DFT results

| compound | case | method | remark | result |
|---|---|---|---|---|
| CH3OH(ads) → CH2OH(ads) + H(ads) on Mo(110) at a Br precoverage of 6.2 nm⁻² | 1.12 nm² of surface per periodic cell | harmonic transition-state theory on rev-vdW-DF2 | this method missed its lab check on clean surfaces' barriers | log10 of the forward rate constant in s⁻¹ at 200 °C 2.9; log10 of the forward rate constant in s⁻¹ at 300 °C 4.5; log10 of the forward rate constant in s⁻¹ at 400 °C 5.7; 300 °C reverse rate constant per site at unit coverages, log10(k/s⁻¹) 4.0 |
| *RuO4 → *RuO3 + *O on NH*-precovered Ru(0001), 7.9 NH* nm⁻² | 1.02 nm² of surface per periodic cell | harmonic transition-state theory on rev-vdW-DF2 | this method missed its lab check on clean surfaces' barriers; the layer rearranges into a higher form than its reference, and a lower one may exist; an adsorbed state may be short-lived; may be too fast, as any rise to the separated fragments isn't counted | log10 of the forward rate constant in s⁻¹ at 200 °C 13.0; log10 of the forward rate constant in s⁻¹ at 300 °C 13.1; log10 of the forward rate constant in s⁻¹ at 400 °C 13.1 |